Calculated properties

Fe₃NiSb₃As₅ (No. 6) by AM05 (remark: doubtful: the average over energy may be far from the value at the Fermi level itself, and can even change the other way) -> DOS within ~0.4 eV of EF 0.487 states/eV per atom
Fe₃Co₂Ni₇ (No. 25) by PBEsol -> ΔHf -0.06 eV per atom
GeSiC₂ (No. 156) by PBE -> V/N 11.4 Å3/atom
Sr₂SeSO₂ (No. 9) by PBE+D4 -> hole conductivity effective mass (directional harmonic mean) 1.496 mₑ
polar orthorhombic hafnia (No. 29) by PBEsol (remark: without LO-TO splitting) -> highest optical phonon frequency at Γ 736 cm-1; vs expt.: HfO2 (monoclinic, P21/c): highest zone-centre phonon 774 cm⁻¹ (highest Raman-active mode, Raman spectroscopy)
NiCu₃Al₄ (No. 123), ε_biax = +1.5% in the (110) plane by PBEsol -> DOS within ~0.2 eV of EF 0.248 states/eV per atom, E_strain 4.350 meV/atom, average in-plane stress (tensile positive) 3.725 GPa
Sc2Ge2S5 (P-3m1) by HSE06 -> calculated lowest direct bandgap 1.358 eV
RbMo2NiO7 (P2/c) by r2SCAN -> magnetic moment per atom 0.27 μ_B/atom
Cs₂Pb₂Cl₃I₃ (No. 115) by PBE -> lowest zone-center optical phonon frequency (negative if imaginary) -82.93 cm-1
Ge₅Si₉ (No. 8), shear strain of +2.4% between the [001] and [010] directions by PBE -> hole conductivity effective mass (directional harmonic mean) 0.171 mₑ, E_strain 2.461 meV/atom, σ_shear 1.551 GPa
Sr₂PbTi₃O₉ (No. 123), ε_biax = -1% in the (001) plane by PBE -> E_strain 2.850 meV/atom, average in-plane stress (tensile positive) -3.514 GPa
Pb₃ZrTi₂O₉ (No. 123) by r2SCAN -> calculated band gap 1.97 eV
Na₂Ti₂Sb₂O (No. 139), ε_biax = +2.4% in the (110) plane by LDA -> magnetic moment per atom 0.00 μ_B/atom
hexagonal gadolinia (No. 164), uniaxially strained by +2.4% along [0001] by PBEsol+U -> magnetic moment per atom 2.80 μ_B/atom
silver indium selenide (AgInSe₂) (No. 166), uniaxially strained by +0.8% along [11̄00] by PBEsol -> calculated band gap 0.00 eV; vs expt.: unstrained AgInSe2 (chalcopyrite, I-42d): band gap 1.24 eV (direct)
HfZrTiN₃ (No. 156) by revPBE -> calculated band gap 0.00 eV